{"compound": "2×1-reconstructed Si₀.₅Ge₀.₅(100) surface, one Cl per dimer atom", "system": "etch step (*Si)GeCl3 + Cl(g) → *Si• + GeCl4(g) (Cl• breaking the last Ge-Si back bond, from the Ge side; once the site has reacted with 2 Cl2), bonded neighbors of one Ge in the initial state: Cl (2.17 Å), Cl (2.17 Å), Cl (2.17 Å), Si (2.52 Å), lateral cell area 1.22 nm²", "method": "RPBE//r²SCAN+rVV10", "remark": "r2SCAN+rVV10 missed its lab check on barriers; includes the strain of a crowded layer; its electronic state is in doubt; one random arrangement of the alloy; semilocal DFT tends to lower or remove radicals' barriers", "reverse barrier (from the adsorbed products) [eV]": 4.93}
{"compound": "Ru diffusion in bulk fcc Ir", "method": "DFT (PBEsol)", "remark": "the same calculation in r2SCAN missed its lab check; not relaxed in its magnetic state", "migration barrier of the pair of substitutional Ru and a vacancy on Ir sites [eV]": 3.00}
{"compound": "dimerized Si(100) slab (2×1 reconstruction, one terminal H per dimer atom)", "system": "band of the bend of SiH bonded to three Si (10 modes per cell) at the reacting site before the step Si-H* + MoOCl4 → Si-MoOCl3* + HCl, 1.2 nm² surface cell", "method": "DFT (PBEsol)", "remark": "not checked against measurements; rough, from few k-points", "infrared intensity (per cell, summed over both in-plane directions) [km/mol]": 2900}
{"compound": "polar o-phase (Pca21) ZrO₂ (011) film with 8 layers of metal ions and vacuum on both sides", "system": "polar axis along c, 1 H₂O adsorbed on each surface per 38 Å² cell", "method": "r²SCAN+rVV10", "remark": "not checked against measurements; the bare film is only metastable; it may have no barrier to the lower form; sensitive to the arrangement of H; only metastable", "change in ionisation energy from the bare film (from the bulk band edge, mean of both faces) [eV]": 0.70}